Simulation summary

| crystal | symmetry | functional | density of states within about 0.2 eV of the Fermi level [states/eV per atom] | mean Fermi velocity [10⁵ m/s] |
|---|---|---|---|---|
| InBSb2 | R3m | LDA | 0.215 | 4.322 |